Calculated properties

A (100) slab of Pb₂SSe₂Sn [Imm2] (8.4 Å film) was studied in HSE06, where its calculated smallest direct gap equals 1.629 eV.